## CuCrO4 (cupric chromate) [Cmcm, no. 63]
r2SCAN+U, with HSE06's ε∞ results
static relative permittivity: 8

## LuCuS2 [P3m1]
r2SCANh results
static relative permittivity: 13

## SrCaLaBiO6 [Pc, no. 7]
r2SCANh results
static relative permittivity: 18

## Sc4In2O9 [P-3c1, no. 165]
PBE0 results
static relative permittivity: 16